DFT results

Q: What does HSE give for a Si dangling bond (backed by three Si, a model of the Pb1 centre) near the interface of interface between Si4O5N2 and Si(001) (1.0 Å into the Si from interface 2, total charge +1, reaction: Si-H + H in a bond of the channel → bare Si + H2) (remark: one path at one site in one model; the H2 is bound to the site; this method missed its lab check)?
A: The E_TS − [E(DB⁰) + E(H2, gas) + E(h⁺ at Si VBM)] is 0.47 eV and the final-state energy E_FS measured from the separated neutral dangling bond, gas-phase H2 and hole at the top of the Si valence band is -0.02 eV.

Q: What does r²SCAN give for near-interface trivalent silicon (two N back bonds, one O back bond), Si2N2O on Si(001) (3.4 Å into the amorphous Si2N2O from interface 2, total charge +1, reaction: Si-H + H on an anion → bare Si + H2) (remark: one path at one site in one model; the bonds that change differ from those named; not checked against measurements)?
A: The E_TS − [E(DB⁰) + E(H2, gas) + E(h⁺ at Si VBM)] is 0.10 eV and the final-state energy E_FS measured from the separated neutral dangling bond, gas-phase H2 and hole at the top of the Si valence band is -0.63 eV.